GaAl3As2Sb2 (space group Pm) by PBEsol -> avg. distance from Sb to its 4 NNs 2.619 Å
monoclinic Ga4Se3S (space group Pm, no. 6), substitutional As impurity at the Se site (site 3 of 3), on 1 of 12 sublattice sites by LDA (remark: doubtful) -> total spin magnetic moment of the cell 0.000 μ_B, largest on-site spin moment 0.000 μ_B
orthorhombic TiCoPtAl (space group Pmmm, no. 47), substitutional Sc impurity at the Ti site, 25% Sc doping by PBE -> length of lattice vector a 3.337 Å, cell length b 4.076 Å, c 4.215 Å, average bond length at the dopant site (12 nearest neighbors) 2.800 Å, lattice volume change on a per-atom basis 1.731 %
NbSiC2 (space group P3m1), (11-20) surface, 4.8 Å film by r2SCAN -> ionization energy 4.7 eV
rhombohedral Y2ScInN4 (11-20) (space group R3m, no. 160), 6.7 Å thick by PBEsol -> ionization energy 3.6 eV
cubic CdO (space group Fm-3m, no. 225), substitutional Li impurity at the Cd site, on 1 of 16 sublattice sites by r2SCAN -> length of lattice vector a 4.698 Å, average bond length at the dopant site (6 nearest neighbors) 2.343 Å, lattice volume change on a per-atom basis -1.657 %
orthorhombic VGeSi (space group F222, no. 22) by r2SCAN (remark: doubtful: it includes the strain energy of another functional's geometry) -> formation energy -0.2 eV atom⁻¹
rhombohedral Hf2Ti2NbN5 (space group R3m, no. 160) by LDA -> DOS within ~0.4 eV of EF 0.370 states/eV per atom
rhombohedral InGaPAs (11-20) (space group R3m, no. 160), 6.2 Å thick by r2SCAN (remark: doubtful: it includes the strain energy of another functional's geometry) -> γ_surf 0.7 J m-2
1T-SnSe2 (space group P-3m1, no. 164), freestanding sheet, 3 monolayers by LDA (VWN) -> calculated band-gap energy 0.5 eV [experimental value: SnSe2 (P-3m1): band gap = 1.0 eV (n-type)]
trigonal CdZnSe2 (space group P3m1, no. 156), substitutional As impurity at the Se site (next to 1 Cd and 3 Zn), on 1 of 18 sublattice sites by LDA -> length of lattice vector a 4.060 Å, c 6.771 Å, average bond length at the dopant site (4 nearest neighbors) 2.415 Å, lattice volume change on a per-atom basis -0.349 %
Ta4HfNbC6 (space group Cmmm) by PBE -> avg. distance from Hf to its 6 NNs 2.261 Å
cubic SrCd3F8 (space group Pm-3m, no. 221) by PBEsol -> K0 99 GPa
orthorhombic GeSiO4 (010) (space group Cmmm, no. 65), 6.1 Å thick by PBE -> ionization energy 8.2 eV
trigonal TiPtS4 (space group P-3m1, no. 164), substitutional In impurity at the Ti site, on 1 of 4 sublattice sites by PBE+D3(BJ) -> DOS within ~0.4 eV of EF 0.180 states/eV per atom
monoclinic GeSi5N8 (space group Pm, no. 6), neutral N vacancy (site 8 of 8), supercell of 28 atoms by RPBE+D3 (remark: doubtful) -> total spin magnetic moment of the cell 0.499 μ_B, largest on-site spin moment 0.098 μ_B